DFT results

amorphous InGaZnO₄ generated with a cooling rate of 270 K/ps, Zn atom (bonded to 4 O; 2.52 Å from the defect) at interstitial H (charge -1; as H on metal; nearest metals Ga at 1.6 Å, Zn at 2.5 Å, Zn at 2.8 Å, Ga at 3.1 Å and Ga at 3.2 Å); HSE06 on r²SCAN geometries (remark: such values missed their lab check; a learned potential made the glass; usually not the lowest form at this charge); ⁶⁷Zn quadrupolar coupling constant C_Q 27.0 MHz